{"compound": "monoclinic HfO2", "system": "Ti_i defect, charge +1, spin 1/2, about Ci symmetry, nucleus: O with 4 Hf at 2.15 to 2.29 Å, 3.13 Å from the atom with the most spin, mean of 2 alike", "method": "DFT-HSE06", "isotropic ¹⁷O hyperfine constant A_iso [MHz]": -11.6, "anisotropic ¹⁷O hyperfine coupling constant b (A∥ = a + 2b) [MHz]": -3.22, "eQV_zz/h at the ¹⁷O nucleus [MHz]": 0.65, "nuclear quadrupole coupling asymmetry η": 0.70, "Voronoi atomic spin population ρ [electrons]": 0.029, "Ns↑ − Ns↓ in the atom's PAW sphere [electrons]": 0.001}
{"compound": "alpha-quartz SiO2", "space_group": "P3_221", "system": "Hf_Si–V_O, charge +1, spin 1/2, about C1 symmetry, nucleus: O with 1 Si at 1.63 Å and 1 Hf at 1.88 Å, 4.57 Å from the atom with the most spin", "method": "DD-PBE0 on HSE06 geometries", "remark": "this charge is never the stable one", "isotropic ¹⁷O hyperfine constant A_iso [MHz]": -4.00, "anisotropic ¹⁷O hyperfine coupling constant b (A∥ = a + 2b) [MHz]": -2.22, "eQV_zz/h at the ¹⁷O nucleus [MHz]": -3.00, "Voronoi atomic spin population ρ [electrons]": 0.013}